Task: estimate the vdW-DF3-opt2 result for P2Se2S in Cmc21.
Answer: magnetic moment per atom 0.00 μ_B/atom

Q: What does r2SCAN+U give for the nickel manganese oxide Ni2MnO4 in Imma, #74 (remark: the magnetic order is undecided)?
A: The magnetic moment per atom is 0.14 μ_B/atom.

Task: estimate the r2SCAN+rVV10 result for the potassium nickel aluminum oxide KNi2AlO6 in P-31m, #162.
Answer: magnetic moment per atom 0.00 μ_B/atom

Q: What does r2SCAN+rVV10 give for the neodymium nitride Nd2N3 in I-43d, #220 (remark: 4f moments left out)?
A: The magnetic moment per atom is 0.00 μ_B/atom.

Q: What does r2SCAN give for AgAl3Te5 in Cc?
A: The magnetic moment per atom is 0.00 μ_B/atom.

Q: What does r2SCAN+rVV10 give for PdGeO3 in Pmma, #51?
A: The magnetic moment per atom is 0.00 μ_B/atom.

Task: estimate the r2SCAN+rVV10 result for tetragonal potassium niobium oxide.
Answer: magnetic moment per atom 0.00 μ_B/atom

Task: estimate the r2SCAN result for CsSmPb in P4/nmm (remark: 4f moments left out).
Answer: magnetic moment per atom 0.00 μ_B/atom

Task: estimate the r2SCAN result for CsLuF4 in Cmme.
Answer: magnetic moment per atom 0.00 μ_B/atom

Task: estimate the r2SCAN+U+rVV10 result for InMoI2Br4 in Pmma.
Answer: magnetic moment per atom 0.00 μ_B/atom

Task: estimate the HSE06 result for the indium hafnium tantalum oxide InHfTaO6 in P312, #149.
Answer: magnetic moment per atom 0.00 μ_B/atom

Task: estimate the r2SCAN result for CsFe2(PO4)2 in I-42m, #121.
Answer: magnetic moment per atom 0.00 μ_B/atom

Q: What does PBE give for the scandium hafnium oxide Sc2Hf5O13 in Cm, #8?
A: The magnetic moment per atom is 0.00 μ_B/atom.

Q: What does PBE give for tungsten aluminum boride in Cmcm, #63?
A: The magnetic moment per atom is 0.00 μ_B/atom.

Q: What does PBE give for ErIr3B in Pm-3m (remark: 4f moments left out)?
A: The magnetic moment per atom is 0.00 μ_B/atom.

Task: estimate the r2SCAN+U result for sodium hexafluorocobaltate(III) in P21/c, #14 (remark: the magnetic order is undecided).
Answer: magnetic moment per atom 0.00 μ_B/atom

Q: What does r2SCAN+U give for the mercury cobalt oxide HgCoO2 in Fdd2, #43?
A: The magnetic moment per atom is 0.00 μ_B/atom.

Q: What does r2SCAN give for CaIrGe3 in I4mm?
A: The magnetic moment per atom is 0.00 μ_B/atom.

Q: What does r2SCAN give for the strontium cobalt oxide Sr4CoO5 in Pmmm, #47?
A: The magnetic moment per atom is 0.00 μ_B/atom.

Q: What does PBE give for La2NiO3F2 in Cccm, #66?
A: The magnetic moment per atom is 0.00 μ_B/atom.

Q: What does r2SCAN give for the neodymium zirconium arsenide NdZrAs in P4/nmm, #129 (remark: 4f moments left out)?
A: The magnetic moment per atom is 0.18 μ_B/atom.

Q: What does r2SCAN give for GdMgPd2 intermetallic in Fm-3m, #225?
A: The magnetic moment per atom is 0.00 μ_B/atom.

Q: What does PBE give for chromium difluoride in P4/nbm, #125?
A: The magnetic moment per atom is 0.00 μ_B/atom.

Q: What does r2SCAN give for Ba3In2Pb2 intermetallic in Immm, #71?
A: The magnetic moment per atom is 0.00 μ_B/atom.